HfTiNi4Si4 [Cmmm] | MACE-MPA-0 (machine-learned potential) | energy of formation -0.7 eV/atom
Au4MnSe4 [I-42m, tetragonal] | DFT (PBEsol) | energy of formation 0.1 eV/atom
Sc5GaTe4 [I4/m, tetragonal] | r²SCAN-L (remark: doubtful: it includes the strain energy of another functional's geometry) | energy of formation -1.1 eV/atom
Cs2PdHg2Cl8 [C2/m, monoclinic] | SevenNet-l3i5 (machine-learned potential) | energy of formation -1.1 eV/atom
Ca2In [Pnma, orthorhombic] | PET-OMat-S (machine-learned potential) | energy of formation -0.4 eV/atom
BiSbO4 [I41/amd, tetragonal] | LAK | energy of formation -1.4 eV/atom
ordered Ge0.75Si0.25C [Pm, monoclinic] | DFT (PBEsol) | energy of formation 0.8 eV/atom
Mg2SnO4 [P-3m1, trigonal] | DFT (PBEsol) | energy of formation -2.2 eV/atom
La4SnPTe2 [P2/m, monoclinic] | DFT-LDA | energy of formation -1.4 eV/atom
W3VS8 [P-6m2, hexagonal] | r²SCAN+rVV10 (remark: doubtful: it includes the strain energy of another functional's geometry) | energy of formation -1.0 eV/atom
Cd5HgSSe5 [R3, rhombohedral] | AM05 (remark: doubtful: it includes the strain energy of another functional's geometry) | energy of formation -0.5 eV/atom
Mg3As2 [C2/m, monoclinic] | r2SCAN meta-GGA | energy of formation -0.8 eV/atom; vs measured: Mg3As2 (phase not stated): formation enthalpy -371.5 kJ/mol, or -0.7701 eV/atom (298 K)